compound; space group; case; functional; remark; result
SrMgPtGe2; I-4m2; -; r²SCAN+SOC; -; density of states N(E) averaged over approximately E_F ± 0.2 eV 0.319 states/eV per atom
chalcopyrite ZnSnP2; I-42d; +1.5% uniaxial strain along [110]; DFT-r2SCAN; without LO-TO splitting; highest phonon wavenumber at q = 0 (without LO–TO splitting) 352 cm-1